Simulation summary

Within PBEsol on HSE06 geometries, a substitutional cobalt atom (Co_Si) in Si (charge -2, spin 3/2, about Td symmetry, nucleus: Si with 4 Si at 2.35 to 2.36 Å, 3.84 Å from the atom with the most spin, mean of 12 alike) (remark: sensitive to the k-mesh; rough, as it's sensitive to the k-mesh; the isotropic part lacks core polarization) is found to have a ²⁹Si isotropic hf coupling (A_xx + A_yy + A_zz)/3 of -3.43 MHz and a silicon-29 dipolar hyperfine coupling constant (A∥ − A_iso)/2 of -0.63 MHz.